{"compound": "Ni2RhPt", "space_group": "I4/mmm, No. 139", "method": "r2SCAN meta-GGA", "states at the Fermi level per eV per atom of its element (Ni 3d)": 1.43, "states at the Fermi level per eV per atom of its element (Rh 4d)": 0.86, "states at the Fermi level per eV per atom of its element (Pt 5d)": 0.63}
{"compound": "Pb4P6N12S", "space_group": "I-43m", "method": "r2SCAN meta-GGA", "electron density of states mass [m_e]": 0.80, "effective density of conduction states at 300 K [per cm³]": 1.8e+19, "distance to the next conduction band [eV]": 0.00, "hole mass [m_e]": 3.8, "hole density of states mass [m_e]": 8.6, "effective density of valence states at 300 K [per cm³]": 6.3e+20}